Calculations on CuRhSr2Zn6 (Fm-3m) with r2SCAN meta-GGA yield a ⟨q_Bader⟩(Sr) of 1.38 e, a ⟨q_Bader⟩(Rh) of -1.13 e, a ⟨q_Bader⟩(Cu) of -0.66 e and a ⟨q_Bader⟩(Zn) of -0.16 e. Calculations on BaGe4In2Ir4 (I-42m) with r2SCAN meta-GGA yield a V/N of 20 Å³/atom. Calculations on P2Sc3 (Pnma) with r2SCAN meta-GGA yield a ⟨q_Bader⟩(Sc) of 1.40 e and a ⟨q_Bader⟩(P) of -2.10 e. With r2SCAN meta-GGA, we obtain for NbPPd5 (P4/mmm) a net magnetic moment μ of 0.0 μB/atom. Calculations on CuFeLaO6 (P1) with r2SCAN+U yield a rigidity modulus of 28.2 GPa, a Young modulus of 74.8 GPa, a transverse contraction ratio of 0.33, a ρ of 4.72 g/cm^3, a bulk modulus of 66.6 GPa and a universal anisotropy factor AU of 0.97. Calculations on PS2Se2Y (P-1) with r2SCAN+rVV10 shifted to the HSE06 gap yield a calculated absorption onset energy minus bandgap of 0.80 eV, a direct optical absorption onset E_onset at 10 μm⁻¹ of 3.62 eV, an α_direct at λ = 589 nm of 0.00 per μm and an ideal solar cell efficiency for a 0.5 μm thick absorber with direct absorption only of 8.1 %. Calculations on Al2BaSi2 (Pnma) with r2SCAN meta-GGA yield a ⟨q_Bader⟩(Ba) of 1.27 e, a ⟨q_Bader⟩(Al) of 1.68 e and a ⟨q_Bader⟩(Si) of -2.32 e. Calculations on Sc3Zn4Zr (P4/mmm) with r2SCAN meta-GGA yield a spectral reflectance R(λ) at 450 nm of 48 %, a spectral reflectance R(λ) at 550 nm of 51 %, a spectral reflectance R(λ) at 633 nm of 51 % and a spectral reflectance R(λ) at 650 nm of 51 %. Calculations on Cu3S24Ta14 (P1) with r2SCAN meta-GGA yield a V/N of 18 Å³/atom. With r2SCAN meta-GGA, we obtain for Ni6SnZn5 (Cmmm) a 5p orbital population per Sn atom (occupied states) of 3.4 and an occupied Sn 5p band centre relative to EF of -4.62 eV. Calculations on MnTa2Te6 (C2/m) with r2SCAN+rVV10 yield a maximum spin moment within an atomic sphere of 3.51 Bohr magnetons. Calculations on Pd8GeBi2 (Immm) with r2SCAN meta-GGA yield a total DOS at the Fermi energy calculated with SOC of 0.42 per eV per atom. Calculations on Ba3Bi4Pt4 (P-1) with r2SCAN+rVV10 yield a partial DOS of Ba 5d states at EF per eV and Ba atom of 0.38, a partial DOS of Pt 5d states at EF per eV and Pt atom of 0.38, a partial DOS of Bi 6s states at EF per eV and Bi atom of 0.045 and a partial DOS of Bi 6p states at EF per eV and Bi atom of 0.57. With r2SCAN+rVV10, we obtain for Na5P3O10·6H2O (P-1) a B0 of 38 GPa. With r2SCAN meta-GGA, we obtain for Al3Ga3Zn (P63/m) an optical absorption per unit volume of a small spherical particle in water between 400 and 700 nm of 1.0 μm²/μm³ and an optical absorption per unit volume of a small spherical particle in water between 700 and 1350 nm of 0.25 μm²/μm³. Calculations on CaMg3O4 (Cmmm) with r2SCAN meta-GGA yield a m*h,a of 0.89 m0, a mh* along b of 3.2 m0 and a hole mass parallel to the c-axis of 3.2 m0. Calculations on YMn2Ga2C (P4/mmm) with r2SCAN meta-GGA yield an E_f of -0.4 eV/atom. Calculations on NbS4Ta (Pm) with r2SCAN+rVV10 yield a B0 of 52 GPa. With r2SCAN meta-GGA, we obtain for Ir4Sc3Zn (R-3m) a shortest Sc–Ir bond length of 2.65 Å and a shortest Ir–Zn bond length of 2.72 Å. With r2SCAN+rVV10, we obtain for Tl3CeY3Se8 (R-3m) a calculated energy band gap of 0.3 eV. With r2SCAN meta-GGA, we obtain for Ga16Pd3Y4 (P4/mmm) (remark: metallic, and in good metals electrons carry most of the heat) a bulk/shear modulus ratio of 1.96, a longitudinal sound velocity of 4.63 km/s, a transverse wave speed cT of 2.55 km/s, an average sound velocity of 2.85 km/s, a characteristic Debye temperature Θ of 322 K and a glass limit of κ_lat of 0.78 W/m·K. With r2SCAN + SOC, we obtain for Ag3Ce2NaS6 (C2/m) an energy separation of the spin-split valence bands of 0.00 meV, a linear-in-k valence-band spin-splitting parameter of 0.00 eV Å, a spin splitting of the conduction band of 0.00 meV and a conduction-band spin-splitting constant α of 0.00 eV Å. With r2SCAN+rVV10, we obtain for C4H4BrCuO4PS (P21/c) a net magnetic moment μ of 0.0 μB/atom. Calculations on triplite manganese(II) phosphate fluoride with r2SCAN+U yield a slope of Eg versus pressure of 1.8 meV/GPa, a calculated slope of Eg versus the natural logarithm of volume of -0.20 eV, a calculated volume deformation potential of the minimum direct band gap of -1.26 eV, a logarithmic derivative of the magnetic moment with respect to volume of 0.05 and a bulk modulus of 111 GPa. Calculations on Al3Zr4 (P6/mmm) with r2SCAN meta-GGA yield an average atomic basin volume of zirconium from Bader analysis of 19.1 Å3 and an average atomic basin volume of aluminum from Bader analysis of 20.6 Å3. With r2SCAN meta-GGA, we obtain for Ca2Pt (P-62m) a real part ε1 of the complex permittivity for 633 nm light of -8.1 and an imaginary part of the dielectric function at 633 nm of 13. Calculations on As4Nd2O9 (P-1) with r2SCAN meta-GGA yield an electron density-of-states effective mass of 2.4 m0, an effective density of states in the conduction band at room temperature of 9.2e+19 cm^-3, a ΔE to next CB of 0.19 eV, a hole effective mass mh* of 2.2 m0, a valence band DOS mass of 4.2 m0 and a 300 K effective density of valence-band states NV of 2.1e+20 cm^-3. Calculations on B2CIr2La (I4/mmm) with r2SCAN meta-GGA yield an average atomic basin volume of lanthanum from Bader analysis of 18.4 Å3, an average atomic basin volume of iridium from Bader analysis of 17.9 Å3, an average atomic basin volume of boron from Bader analysis of 5.1 Å3 and an average atomic basin volume of carbon from Bader analysis of 14.3 Å3. Calculations on Y2Mn2GeSiC (Cm) with r2SCAN meta-GGA yield a C46 of 3.9 GPa. Calculations on PdRu2Sc3 (P4/mmm) with r2SCAN meta-GGA yield a ⟨q_Bader⟩(Sc) of 1.51 e, a ⟨q_Bader⟩(Ru) of -1.60 e and a ⟨q_Bader⟩(Pd) of -1.35 e. Calculations on C19H14NOPS (P-1) with r2SCAN+rVV10 yield a calculated minimum vertical gap between the valence and conduction bands of 3.38 eV. With r2SCAN meta-GGA, we obtain for Sn3Y5 (P63/mcm) a CIELAB lightness L* of 75, a CIELAB a* of 0.00, a CIELAB yellow-blue coordinate b* of 3 and a chroma C* of 3.